First-principles data

crystal  system  method  remark  result
CH$_{3}$C(CH$_{2}$)CH$_{3}$ on the Si-precovered (14.5 atoms nm⁻²), Si-terminated tetragonal WSi$_{2}$(112) surface  A = 1.24 nm²  r2SCAN+rVV10//rev-vdW-DF2  the same calculation in rev-vdW-DF2 missed its lab check on clean surfaces; the surface itself rearranges; an adsorbed state may be short-lived; the search may have missed a lower arrangement of the layer  adsorption energy (negative if bound) -2.21 eV; change in adsorption energy from the clean surface (positive if weaker) -0.78 eV
Zr(NMe2)4 adsorbed on β-Si3N4(0001) with 6.0 OH and 6.0 NH per nm²  molecular adsorbate, areal density 0.67 nm⁻²  ωB97M-V//r2SCAN+rVV10  not checked against measurements; the surface is metastable, as it has a lower form; at best metastable, as a reacted form is lower in r2SCAN+rVV10  adsorption energy (negative if bound) -1.08 eV
SiH3CH3 adsorbed on Si-terminated tetragonal MoSi2(112) precovered with 16.9 F per nm²  1.24 nm² cell  r2SCAN+rVV10//rev-vdW-DF2  the same calculation in rev-vdW-DF2 missed its lab check on clean surfaces; the surface itself rearranges; the layer has a lower arrangement that the search missed; may include a further rebuilding of the surface  adsorption energy (negative if bound) -0.24 eV; change in adsorption energy from the clean surface (positive if weaker) 0.07 eV
H$_{2}$(ads) on (Al,Ir)-terminated IrAl(110) with preadsorbed Al (3.9 nm⁻²)  A = 1.02 nm²  rev-vdW-DF2  this method missed its lab check on clean surfaces  adsorption energy (negative if bound) -0.06 eV